Q: What does DD-PBE0 on HSE06 geometries give for the vacancy–calcium complex (Va_O–Ca_Y) in cubic yttrium oxide (space group Ia-3) (charge 0, spin 1/2, on the Y site with 6 O at a mean 2.28 Å, about C1 symmetry, nucleus: Y with 5 O at 2.22 to 2.30 Å, with the most spin) (remark: the isotropic part lacks core polarization)?
A: The ⁸⁹Y isotropic hyperfine coupling constant is -69.3 MHz and the Y-89 axial HFCC b (A∥ = a_iso + 2b) is -6.56 MHz.

Task: estimate the PBEsol on r2SCAN geometries result for In interstitial in a-WO3 (E_F − E_VBM = E_g/2) (remark: not checked against measurements; a learned potential made the glass).
Answer: stable charge state q 3 e

Q: What does r2SCAN+rVV10 give for the etch step (*N)SiCl3 + HCl(g) → *NH + SiCl4(g) (HCl breaking the last Si-N back bond; once the site has reacted with 2 HCl) on β-Si3N4(0001) with 6.0 Cl and 6.0 NH per nm² (1.50 nm² cell) (remark: includes the strain of a crowded layer; one edge is a state of the slab's back)?
A: The E_HOMO (slab, before reaction, vs. vacuum) is -6.51 eV, the lowest unoccupied orbital energy of the initial slab on the absolute vacuum scale is -1.89 eV and the slab HOMO energy vs. vacuum after reaction, with any gas-phase product removed is -6.28 eV.

Q: What does DD-PBE0 give for interstitial H in amorphous In-Si oxide (In:Si = 14:1) (mean over samples) (remark: a learned potential made the glass; not checked against measurements; some of its traps are shallow in r2SCAN, and may ionise in a larger cell)?
A: The defect level +1/-1 below E_C (positive = below the CBM), with each charge state at its minimum-energy site is -0.70 eV.

Task: estimate the HSE06 ΔSCF on r2SCAN+rVV10 geometries result for a surface O atom (bonded to H and 2 La, and to Ti of the adsorbate; level with the adsorbate-free surface's top heavy atom; one of 2 alike) beside the adsorbed product of the step O-H* + TiCl4 → O-TiCl3* + HCl on La2O3(0001) (hexagonal, hydroxylated, 10.0 OH/nm²) (surface coverage 0.83 nm⁻²) (remark: its lab check passed, but had no case like this; one of several forms of this termination; the surface is metastable, as it has a lower form; the product may have lower forms; a little less sure, as it converged slowly).
Answer: O 1s binding energy (referenced to the vacuum level of the adsorbate-free surface, calibrated to one measured line) 534.73 eV

Task: estimate the ωB97M-V/SMD//B3LYP-D4 result for the second transition state in the aqueous cleavage of the Si-O bond of SiF3-OGa(OH)2(H2O) (a cluster model of a silicate of Ga) by HF2⁻ (3 further explicit waters, etchant at 1 mol/L, associative path; at this point: 2 H transfers).
Answer: Wiberg bond index (WBI) for the Si-O bond to the departing group 0.65, central Si atomic charge (IAO) 2.06 e and IAO charge on the leaving O -0.89 e

Task: estimate the DD-r2SCAN result for Tc on Zn's site in wurtzite ZnO (space group P63mc) (in its lowest form at each charge) (remark: not checked against measurements).
Answer: charge-state +1 relaxation volume, Fermi level pinned to the valence band edge 10.0 Å^3, Ω_rel for q = +1 with E_F at the conduction-band minimum 12.4 Å^3, dE_f/dε_∥ ((001) biaxial strain, tension positive, charge state +1, E_F = E_VBM) -216 meV/%, minimum ∂E_form/∂ε over orientations, uniaxial tension along [100] with lateral relaxation, charge state +1, Fermi level at E_v -84 meV/% and maximum strain derivative of the defect formation energy over orientations, uniaxial tension along [100], charge state +1, Fermi level at the VBM -47 meV/%

Q: What does r2SCAN molecular dynamics give for the recoil ejection of W from the surface of pristine W(110) after an uptake of 7.1 Cl atoms nm⁻² (outward kick perpendicular to the surface on the W atom (10 W-W plus 2 W-Cl surface bonds, 1.93 Å below the top atom), 0.85 nm² supercell at 0 K) (remark: this method missed its lab check on differences between elements' cohesive energies; the free atom's calculated spin isn't the real one's; it probably has to squeeze past another atom)?
A: The E_th for ejection of W as WCl is 12.8 eV.

Q: What does G0W0@ωB97X-D3(BJ)//ωB97X-D3(BJ) give for gaseous Mo(O)Me (name: methyloxomolybdenum) (remark: not checked against measurements)?
A: The binding energy of occupied level 1 counted down from the HOMO, degenerate levels counted once is 7.8 eV, the binding energy of occupied level 2 counted down from the HOMO, degenerate levels counted once is 9.0 eV, the binding energy of occupied level 3 counted down from the HOMO, degenerate levels counted once is 9.4 eV, the binding energy of occupied level 4 counted down from the HOMO, degenerate levels counted once is 10.2 eV, the binding energy of occupied level 5 counted down from the HOMO, degenerate levels counted once is 10.7 eV and the binding energy of occupied level 6 counted down from the HOMO, degenerate levels counted once is 12.7 eV.

Q: What does ωB97M-V/SMD//B3LYP-D4 with no outer waters give for the aqueous conversion of [Ce(C4H4O5)(H2O)6]⁺ (tricapped trigonal prismatic, doublet, ligand bound by 1 alcohol OH and 2 carboxyl O, protonated at coordinated alcohol O) to [Ce(C4H4O5)(H2O)6]⁺ (square antiprismatic, doublet, ligand bound by 2 carboxyl O, protonated at alcohol O) (ligand, in any protonation state: L-malate) (remark: not checked against measurements)?
A: The standard Gibbs energy difference (products − reactants) at 25 °C is 10.5 kJ/mol.

Task: estimate the hybrid DFT (HSE06) result for an interstitial sulfur atom in zinc-blende gallium arsenide (space group F-43m) (minimum-energy geometry along the jump path) (remark: the same calculation in r2SCAN missed its lab check).
Answer: relaxation volume of the defect with charge 0 23.1 Å^3

Task: estimate the RPBE//rev-vdW-DF2 result for the reaction HI* → H* + I* on Mo(110) precovered with 1.7 PhEt per nm² (1.75 nm² cell, PhEt: ethylbenzene) (remark: the search may have missed a lower arrangement of the layer; the saddle is mainly another motion than the bond's breaking).
Answer: forward barrier E_a,fwd, referenced to the adsorbed reactant 0.03 eV and reverse barrier referenced to the products adsorbed separately 2.60 eV

Task: estimate the DFT (r2SCAN) result for the tin–oxygen complex (Sn_In–O_P) in zinc-blende indium phosphide (charge 0, C3v symmetry, local vibrational mode: the 2nd highest of 2, in a phonon gap) (remark: its lab check passed, but had no case like this).
Answer: ν_harm 190 cm-1 and harmonic wavenumber for a supercell of 64 lattice sites with single-k-point sampling 186 cm-1

Task: estimate the r2SCAN+rVV10 on r2SCAN geometries result for Rh interstitial in a-Si2N2O (E_F − E_VBM = E_g/2) (remark: not checked against measurements; a learned potential made the glass; no lower charge was tried).
Answer: stable charge state q -1 e

Task: estimate the rev-vdW-DF2 result for an ordered monolayer of the alcohol C4H10O (R-OH → RO* + ½ H2, R = butyl) on pristine (100) face of TiN (4.48 molecules/nm², 2 per cell) (remark: this kind of calculation missed its lab check; such tilts were far too large).
Answer: average tilt of the tails away from the perpendicular to the surface 48.5 degrees

Task: estimate the rev-vdW-DF2 result for one platinum atom incorporated on the titanium sublattice of TiSi at 0.4 Å below the Si/Ti-terminated (210) face (axes b < c < a).
Answer: Δz of Pt from the topmost clean-surface atoms (positive outward) -0.61 angstrom, shift of Pt from its lattice site 0.19 angstrom, nearest-neighbor Pt–Si distance 2.38 angstrom, nearest-neighbor Pt–Ti distance 2.90 angstrom, Bader effective charge of Pt -1.22 e and max. host atom displacement 0.09 angstrom